Computed values

r2SCAN+rVV10 run on V_S–2F complex near the a-Al2O3/monolayer MoS2 interface, 1.5 Å from interface 1, on the MoS2 monolayer side (remark: one site in one model; a broken-symmetry spin state; includes a wider rearrangement of the stack; its depth differs with its charge; not checked against measurements) finished: binding energy (positive if bound) relative to 2 separate atoms of interstitial F 1.8 Å into the amorphous Al2O3 (Fermi level at the CBM of monolayer MoS2) = -0.42 eV